PBE+U run on orthorhombic Eu₂Ir₃Ga₉ in #63 finished: volume = 17.8 Å³/atom
GGA-PBEsol run on rhombohedral Hf₃Si₃N₈ in #146 finished: electron effective mass = 1.05 m_e
GGA-PBEsol run on orthorhombic ordered Ca₀.₅Sr₀.₅ZrO₃ in #65 finished: calculated smallest direct gap = 3.282 eV
GGA-PBE run on orthorhombic NiCu in #65 (remark: doubtful: it includes the strain energy of another functional's geometry) finished: energy relative to the P4/nmm structure = 47.60 meV/atom
GGA-PBE run on rhombohedral Fe₂Ag₄GaSi in #166 finished: volume = 15.9 Å³/atom
GGA-PBEsol run on NaInTe2 in I4/mcm finished: calculated band gap = 0.55 eV
PBE+D3(BJ) run on hexagonal ordered InGa₀.₅Al₀.₅O₃ in #187 finished: formation energy = -2.07 eV/atom
SevenNet-l3i5+D3(BJ) (machine-learned potential) run on hexagonal WSTe in #186, P3m1 ordered phase, 40% dissimilar pairs finished: energy relative to the P-3m1 order with 10% unlike pairs = -8.156 meV/atom
r²SCAN run on NiAs-type chromium antimonide in #194, relaxed from Pnma finished: density of states within about 0.4 eV of the Fermi level = 0.413 states/eV per atom, spin polarisation near the Fermi level = 64.15 %, largest spin moment on one atom = 3.332 μB [lab value: ordered moment 2.7 μB (hexagonal, for Cr, neutron diffraction)]
GGA-PBEsol run on trigonal ordered Si₀.₁₂₅Ge₀.₈₇₅ in #156, uniaxially strained by -4.5% along [0001] finished: volume = 21.9 Å³/atom
PBE+D3(BJ) run on monoclinic NbPtSe₄ in #10 finished: volume = 21.3 Å³/atom
PET-OMat-S (machine-learned potential) run on hexagonal Ta₂NbP₃ in #190 (remark: without LO-TO splitting) finished: highest zone-center phonon = 406 cm-1
PET-OMAD-S+D3(BJ) (machine-learned potential) run on ZrSnS4 in P2/m, -1% uniaxial strain along [001] finished: volume = 20.8 Å³/atom
MACE-MPA-0 (machine-learned potential) run on hexagonal molybdenum mononitride in #194, +2% equibiaxial strain in (0001) (remark: without LO-TO splitting) finished: highest zone-center phonon = 603 cm-1
GGA-PBE run on tetragonal ordered GeS₀.₈Se₀.₂ in #139 finished: volume = 21.1 Å³/atom
MACE-MPA-0 (machine-learned potential) run on rhombohedral Hf₅CB₄ in #166 finished: lowest optical phonon at the zone centre (negative if imaginary) = 71.21 cm⁻¹
GGA-PBEsol run on WNbSi2 in Immm, on the lattice of TiNbSi2 finished: density of states within about 0.2 eV of the Fermi level = 0.588 states/eV per atom, mean Fermi velocity = 6.803 10⁵ m/s, shear modulus (Hill average) = 59.70 GPa, Young's modulus (Hill average) = 162.9 GPa, Poisson's ratio (Hill average) = 0.364, longitudinal speed of sound in a polycrystal = 5.479 km/s
bond-order (force field) run on Cd6Se5Te in R3 finished: shear modulus (Hill average) = 14.28 GPa, Young's modulus (Hill average) = 38.41 GPa, elastic constant C11 = 61.05 GPa, elastic constant C12 = 32.22 GPa, elastic constant C13 = 28.23 GPa, elastic constant C33 = 72.85 GPa
GGA-PBEsol run on GeBi₂Te₄, 2D form finished: electron affinity = 4.23 eV
LDA run on hexagonal FeNbS₂Te₂ in #187 finished: magnetic moment = 0.14 μB/atom
r²SCAN run on rhombohedral Ca₃Mn₂O₆ in #167 finished: largest spin moment on one atom = 4.400 μB
r²SCAN run on SiGe in I-4m2 finished: formation energy = 0.45 eV/atom
PET-OMat-S (machine-learned potential) run on tetragonal ThAu₂Al₂ in #129 finished: elastic constant C44 = 58.37 GPa, Poisson's ratio (Hill average) = 0.311, longitudinal speed of sound in a polycrystal = 4.012 km/s, transverse speed of sound in a polycrystal = 2.103 km/s, elastic Debye temperature = 256.3 K
GGA-PBEsol run on rhombohedral CsCd₄As₃ in #166 finished: formation energy = -0.21 eV/atom